First-principles data

Calculations on Ca2Ir2In3Al (Cm) with r²SCAN yield a V_zz(Al) of 3.12 ×10²¹ V/m², an asymmetry parameter η of the Al EFG tensor of 0.06, a magnitude of e²qQ/h at the Al site of 11.1 MHz and a position of the highest-frequency peak in the aluminum NQR spectrum of 3.31 MHz.

With r²SCAN+rVV10, we obtain for Sn3Te2S (Immm) a V_zz(Te) of -4.19 ×10²¹ V/m², an asymmetry parameter η of the Te EFG tensor of 0.44, a V_zz(S) of 2.63 ×10²¹ V/m², an asymmetry parameter η of the S EFG tensor of 0.19, a magnitude of e²qQ/h at the S site of 4.41 MHz and a position of the highest-frequency peak in the sulfur NQR spectrum of 2.22 MHz.

Calculations on LiMnPO4 (Cmcm) with r²SCAN+U yield a V_zz(Li) of -0.22 ×10²¹ V/m², an asymmetry parameter η of the Li EFG tensor of 0.03, a magnitude of e²qQ/h at the Li site of 0.210 MHz, a position of the highest-frequency peak in the lithium NQR spectrum of 0.105 MHz, a V_zz(Mn) of -3.01 ×10²¹ V/m² and an asymmetry parameter η of the Mn EFG tensor of 0.81.

With r²SCAN, we obtain for Y4Rh2Au (R-3m) a V_zz(Rh) of -1.08 ×10²¹ V/m² and an asymmetry parameter η of the Rh EFG tensor of 0.00.

Calculations on YRu2Ge2B (P4/mmm) with r²SCAN yield a V_zz(Ge) of 3.17 ×10²¹ V/m², an asymmetry parameter η of the Ge EFG tensor of 0.00, a magnitude of e²qQ/h at the Ge site of 15.0 MHz, a position of the highest-frequency peak in the germanium NQR spectrum of 2.51 MHz, a V_zz(B) of 1.48 ×10²¹ V/m² and an asymmetry parameter η of the B EFG tensor of 0.00.

Calculations on LaZn2GaGe (P4/nmm) with r²SCAN yield a V_zz(La) of 5.50 ×10²¹ V/m², an asymmetry parameter η of the La EFG tensor of 0.00, a magnitude of e²qQ/h at the La site of 27.4 MHz, a position of the highest-frequency peak in the lanthanum NQR spectrum of 5.87 MHz, a V_zz(Ga) of -8.19 ×10²¹ V/m² and an asymmetry parameter η of the Ga EFG tensor of 0.00.

With r²SCAN, we obtain for Sc4Pt2Ga (R-3m) a V_zz(Ga) of -0.62 ×10²¹ V/m², an asymmetry parameter η of the Ga EFG tensor of 0.00, a magnitude of e²qQ/h at the Ga site of 2.57 MHz and a position of the highest-frequency peak in the gallium NQR spectrum of 1.29 MHz.

Calculations on SrIrPdGa2 (I-4m2) with r²SCAN yield a V_zz(Sr) of -6.82 ×10²¹ V/m², an asymmetry parameter η of the Sr EFG tensor of 0.00, a magnitude of e²qQ/h at the Sr site of 50.3 MHz, a position of the highest-frequency peak in the strontium NQR spectrum of 8.38 MHz, a V_zz(Pd) of 4.41 ×10²¹ V/m² and an asymmetry parameter η of the Pd EFG tensor of 0.00.